Calculated properties

ZnGaInO4 (P2/m, #10), Sn at the In position, Ga and Zn ordered in rows, charge +1, on the In site with 6 O at 2.17 to 2.23 Å, atom: In with 6 O at 2.15 to 2.21 Å, 3.3 Å from the defect by PBEsol ΔSCF on r2SCAN geometries (remark: such values missed their lab check, which had only other elements) => ΔE_B(In 3d) relative to the same site in the perfect lattice 0.41 eV, In 3d core-level binding energy shift relative to the average over In sites in the perfect crystal 0.39 eV
amorphous oxide with a metal composition of In:Ga:Zn = 5:1:3, In atom (with a share of the trapped electrons; neighbours O at 2.17, 2.21, 2.30, 2.34 and 2.39 Å; nearest metal Zn at 3.11 Å; 2.78 Å from the defect) at interstitial H (charge -1; as a hydroxyl; nearest metals Zn at 2.4 Å, In at 2.6 Å, In at 2.7 Å, In at 2.7 Å and In at 2.8 Å) by HSE06 ΔSCF on r2SCAN geometries (remark: not checked against measurements; a learned potential made the glass; it may ionize in a larger cell; metals trap two of the electrons, and in HSE06 such forms are almost never as stable as charge +1; without the cell's charged background, about 0.2 eV higher per unit of positive charge) => In 3d BE shift vs. mean In BE of the defect-free film -0.17 eV
a-InZnO (In:Zn = 1:1), random atom, defect-free by r2SCAN ΔSCF (remark: not checked against measurements; a learned potential made the glass) => average In 3d binding energy shift of 8 sites with respect to the In average in the defect-free film 0.18 eV, minimum ΔE_B(In 3d) over 8 sites, referenced to the mean for In in the defect-free film -0.24 eV, XPS binding-energy shift of In 3d from the indium average in the defect-free film (highest value among 8 sites) 0.62 eV, 1σ spread of the In 3d core-level binding-energy shift over 8 sites 0.30 eV, mean shift in In 3d core-electron binding energy (ΔCEBE) across the 3 sites whose first coordination shell is 5 O, measured from the In average in the defect-free film 0.13 eV, mean shift in In 3d core-electron binding energy (ΔCEBE) across the 5 sites whose first coordination shell is 6 O, measured from the In average in the defect-free film 0.21 eV
amorphous oxide with a metal composition of In:Ga:Zn = 2:1:2, In atom (with a share of the trapped electrons; neighbours O at 2.15, 2.19, 2.32, 2.44 and 2.61 Å; nearest metal In at 2.83 Å; 2.63 Å from the defect) at interstitial H (charge -1; as a hydroxyl; nearest metals Ga at 2.3 Å, In at 2.4 Å, In at 2.6 Å, Zn at 2.7 Å and In at 2.9 Å) by HSE06 ΔSCF on r2SCAN geometries (remark: not checked against measurements; a learned potential made the glass; metals trap two of the electrons, and in HSE06 such forms are almost never as stable as charge +1; without the cell's charged background, about 0.2 eV higher per unit of positive charge) => In 3d BE shift vs. mean In BE of the defect-free film -0.26 eV
a-InGaO (In:Ga = 2:1), In atom (with a share of the trapped electrons; neighbours O at 2.14, 2.18, 2.32, 2.33 and 2.36 Å; nearest metal Ga at 2.64 Å; 5.54 Å from the defect) at an O vacancy holding one H (charge -1; as H on metal; the missing O was bonded to 2 In and 1 Ga; nearest metals In at 1.8 Å, In at 2.2 Å, Ga at 2.9 Å, Ga at 3.2 Å and Ga at 3.2 Å) by HSE06 ΔSCF on r2SCAN geometries (remark: not checked against measurements; a learned potential made the glass; it may ionize in a larger cell; metals trap two of the electrons, and in HSE06 such forms are almost never as stable as charge +1; without the cell's charged background, about 0.2 eV higher per unit of positive charge) => In 3d BE shift vs. mean In BE of the defect-free film -0.71 eV
amorphous oxide with a metal composition of In:Ga:Zn = 4:2:3, In atom (neighbours O at 2.09, 2.12, 2.12, 2.17, 2.18 and 2.29 Å; nearest metal In at 2.92 Å), defect-free, quenched sample 5 by LAK ΔSCF on r2SCAN geometries (remark: not checked against measurements; a learned potential made the glass) => In 3d BE shift vs. mean In BE of the defect-free film -0.10 eV
bixbyite In2O3 (Ia-3, #206), Y at the In position, charge 0, on the In site with 6 O at 2.13 to 2.23 Å, atom: In with 6 O at 2.13 to 2.23 Å, 5.1 Å from the defect by HSE06 ΔSCF on r2SCAN geometries (remark: such values missed their lab check, which had only other elements) => ΔE_B(In 3d) relative to the same site in the perfect lattice -0.04 eV, In 3d core-level binding energy shift relative to the average over In sites in the perfect crystal -0.02 eV
amorphous oxide with a metal composition of In:Ga:Zn = 1:4:1, In atom (neighbours O at 2.08, 2.13, 2.15, 2.21, 2.21 and 2.25 Å; nearest metal Ga at 2.82 Å), defect-free, quenched sample 2 by LAK ΔSCF on r2SCAN geometries (remark: not checked against measurements; a learned potential made the glass) => In 3d BE shift vs. mean In BE of the defect-free film -0.29 eV
amorphous oxide with a metal composition of In:Ga:Zn = 1:1:2, In atom (with a share of the trapped electrons; neighbours O at 2.20, 2.24, 2.27 and 2.33 Å; nearest metal Zn at 2.77 Å; 1.72 Å from the defect) at an O vacancy (charge 0; the missing O was bonded to 2 In and 2 Zn; nearest metals Zn at 1.7 Å, In at 1.7 Å, In at 2.3 Å, Zn at 3.0 Å and Ga at 3.5 Å) by LAK ΔSCF on r2SCAN geometries (remark: not checked against measurements; a learned potential made the glass; the structure isn't a minimum in HSE06) => In 3d BE shift vs. mean In BE of the defect-free film -0.12 eV
amorphous oxide with a metal composition of In:Ga:Zn = 1:2:1, In atom (neighbours O at 2.06, 2.10, 2.11, 2.25 and 2.25 Å; nearest metal Zn at 3.14 Å), defect-free, quenched sample 3 by r2SCAN ΔSCF (remark: not checked against measurements; a learned potential made the glass) => In 3d BE shift vs. mean In BE of the defect-free film 0.02 eV
a-InGaO (In:Ga = 1:1), In atom (neighbours O at 2.14, 2.16, 2.22, 2.22 and 2.32 Å; H at 1.87 Å; nearest metal In at 3.17 Å; 1.87 Å from the defect) at interstitial H (charge -1; as H on metal; nearest metals In at 1.9 Å, In at 2.3 Å, In at 2.7 Å, In at 3.2 Å and Ga at 3.4 Å) by LAK ΔSCF on r2SCAN geometries (remark: not checked against measurements; a learned potential made the glass; usually not the lowest form at this charge; without the cell's charged background, about 0.2 eV higher per unit of positive charge) => In 3d BE shift vs. mean In BE of the defect-free film 0.00 eV
amorphous In3GaZn2O8 capped with amorphous HfO2, In atom (bonded to 4 O at 2.06 to 2.20 Å and 1 N at 2.20 Å; bonded to the added N; 3.1 Å into the amorphous In3GaZn2O8 from the interface) at N on O's site with added H (charge 0; 2.4 Å into the amorphous In3GaZn2O8 from the interface) in a stack by r2SCAN ΔSCF on HSE06 geometries (remark: atoms' shifts narrowly missed their lab check; one small model of the interface; a lower structure may be missing) => In 3d core-level shift relative to the same atom in the defect-free structure -0.15 eV
CuAu-I ordered GaInAs2 (P-4m2, #115), As self-interstitial, In and Ga in alternate (001) planes (the real alloy is mostly random), charge +1, atom: In with 4 As at 2.63 to 2.69 Å, 4.1 Å from the defect by PBEsol ΔSCF on r2SCAN geometries (remark: such values missed their lab check, which had only other elements; one k-point can split like atoms by about 0.3 eV) => In 3d binding energy shift with respect to the pristine bulk 0.28 eV
amorphous InGa3Zn2O8 capped with amorphous HfO2, In atom (bonded to 5 O at 2.04 to 2.19 Å; 3.1 Å from the defect's centre; 3.4 Å into the amorphous InGa3Zn2O8 from the interface) at C on O's site with added H (charge +4; spin moment 1 μB; 1.0 Å into the amorphous InGa3Zn2O8 from the interface) in a stack by r2SCAN ΔSCF on HSE06 geometries (remark: atoms' shifts narrowly missed their lab check; one small model of the interface; the mean of any spin-split line; includes a wider rearrangement of the stack; atoms move off their sites; a lower structure may be missing) => In 3d binding energy shift relative to the average inside the defect-free amorphous InGa3Zn2O8 0.56 eV
amorphous oxide with a metal composition of In:Ga:Zn = 2:1:3, In atom (neighbours O at 1.99, 2.03, 2.10 and 2.13 Å; nearest metal Zn at 3.16 Å; 2.36 Å from the defect) at an O vacancy (charge +2; the missing O was bonded to 1 In, 1 Ga and 2 Zn; nearest metals Zn at 2.1 Å, Zn at 2.2 Å, In at 2.4 Å, Ga at 2.5 Å and In at 3.0 Å) by r2SCAN ΔSCF (remark: not checked against measurements; a learned potential made the glass; without the cell's charged background, about 0.2 eV higher per unit of positive charge) => In 3d BE shift vs. mean In BE of the defect-free film 0.06 eV
amorphous In-Ga-Zn oxide (In:Ga:Zn = 3:1:1), In atom (neighbours O at 2.00, 2.05, 2.08 and 2.14 Å; nearest metal Zn at 2.86 Å; 2.61 Å from the defect) at interstitial H (charge +1; as a hydroxyl; nearest metals In at 2.6 Å, In at 2.7 Å, In at 2.8 Å, Ga at 2.8 Å and In at 3.0 Å) by r2SCAN ΔSCF (remark: not checked against measurements; a learned potential made the glass; without the cell's charged background, about 0.2 eV higher per unit of positive charge) => In 3d BE shift vs. mean In BE of the defect-free film 0.38 eV
a-InZnO (In:Zn = 1:3), In atom (neighbours O at 2.14, 2.18, 2.19, 2.21, 2.24 and 2.62 Å; nearest metal Zn at 3.14 Å), defect-free, quenched sample 2 by r2SCAN ΔSCF (remark: not checked against measurements; a learned potential made the glass) => In 3d BE shift vs. mean In BE of the defect-free film 0.13 eV
amorphous oxide with a metal composition of In:Ga:Zn = 3:1:2, In atom (neighbours O at 2.08, 2.10, 2.12, 2.18 and 2.19 Å; nearest metal Zn at 3.04 Å), defect-free, quenched sample 6 by HSE06 ΔSCF on r2SCAN geometries (remark: not checked against measurements; a learned potential made the glass) => In 3d BE shift vs. mean In BE of the defect-free film -0.13 eV
amorphous oxide with a metal composition of In:Ga:Zn = 10:1:1, In atom (with a share of the trapped electrons; neighbours O at 2.07, 2.16, 2.25 and 2.55 Å; nearest metal Ga at 2.57 Å; 5.26 Å from the defect) at interstitial H (charge -1; as a hydroxyl; nearest metals In at 2.6 Å, Ga at 2.7 Å, In at 2.7 Å, In at 3.1 Å and Zn at 3.2 Å) by r2SCAN ΔSCF (remark: not checked against measurements; a learned potential made the glass; metals trap two of the electrons, and in HSE06 such forms are almost never as stable as charge +1; includes a lasting rearrangement of the glass; without the cell's charged background, about 0.2 eV higher per unit of positive charge) => In 3d BE shift vs. mean In BE of the defect-free film -0.19 eV
amorphous oxide with a metal composition of In:Ga:Zn = 4:1:1, In atom (with a share of the trapped electrons; neighbours O at 2.15, 2.16, 2.30, 2.37 and 2.48 Å; nearest metal In at 2.82 Å; 2.36 Å from the defect) at interstitial H (charge -1; as a hydroxyl; nearest metals In at 2.4 Å, Zn at 2.5 Å, In at 2.5 Å, In at 2.8 Å and In at 2.9 Å) by HSE06 ΔSCF on r2SCAN geometries (remark: not checked against measurements; a learned potential made the glass; metals trap two of the electrons, and in HSE06 such forms are almost never as stable as charge +1; includes a lasting rearrangement of the glass; without the cell's charged background, about 0.2 eV higher per unit of positive charge) => In 3d BE shift vs. mean In BE of the defect-free film -0.26 eV
amorphous oxide with a metal composition of In:Ga:Zn = 1:1:4, metal with a share of the trapped electrons at interstitial H (charge -1; with two electrons trapped on metals) by r2SCAN ΔSCF (remark: not checked against measurements; a learned potential made the glass; without the cell's charged background, about 0.2 eV higher per unit of positive charge; some sites may ionize in a larger cell; some sites aren't minima in HSE06; some sites include a lasting rearrangement of the glass; most sites are probably less stable than at charge +1) => In 3d binding energy minus its mean value in the defect-free film (averaged over 16 In sites) -0.49 eV, lowest In 3d chemical shift from the mean indium binding energy in the defect-free film (16 sites where the atom is indium) -0.77 eV, In 3d chemical shift with respect to the average In 3d binding energy in the defect-free film, highest of 16 sites where that atom is indium -0.14 eV, mean shift in In 3d core-electron binding energy (ΔCEBE) across the 8 sites whose first coordination shell is 3 O, measured from the In average in the defect-free film -0.47 eV, mean shift in In 3d core-electron binding energy (ΔCEBE) across the 7 sites whose first coordination shell is 4 O, measured from the In average in the defect-free film -0.52 eV
amorphous oxide with a metal composition of In:Ga:Zn = 2:1:1, In atom (with a share of the trapped electrons; neighbours O at 2.08, 2.17, 2.18 and 2.22 Å; nearest metal Zn at 2.65 Å; 1.86 Å from the defect) at an O vacancy (charge 0; the missing O was bonded to 3 In and 1 Zn; nearest metals Zn at 1.8 Å, In at 1.9 Å, In at 2.1 Å, In at 2.2 Å and In at 3.6 Å) by LAK ΔSCF on r2SCAN geometries (remark: not checked against measurements; a learned potential made the glass; includes a lasting rearrangement of the glass) => In 3d BE shift vs. mean In BE of the defect-free film -0.49 eV
model 2 of an amorphous SiO2 film on amorphous InGaZnO4, In atom (bonded to 5 O at 2.04 to 2.22 Å; 0.2 Å into the amorphous SiO2 from the interface) in a stack by HSE06 ΔSCF (remark: atoms' shifts narrowly missed their lab check; one small model of the interface; includes this model's interface dipole) => In 3d binding energy shift relative to the average inside the amorphous InGaZnO4 1.09 eV
amorphous oxide with a metal composition of In:Ga:Zn = 2:2:1, In atom (neighbours O at 2.08, 2.18, 2.19 and 2.22 Å; H at 1.76 Å; nearest metal In at 3.30 Å; 1.76 Å from the defect) at interstitial H (charge -1; as H on metal; nearest metals In at 1.8 Å, In at 2.0 Å, Ga at 2.8 Å, In at 3.1 Å and Zn at 3.2 Å) by LAK ΔSCF on r2SCAN geometries (remark: not checked against measurements; a learned potential made the glass; usually not the lowest form at this charge; without the cell's charged background, about 0.2 eV higher per unit of positive charge) => In 3d BE shift vs. mean In BE of the defect-free film 0.01 eV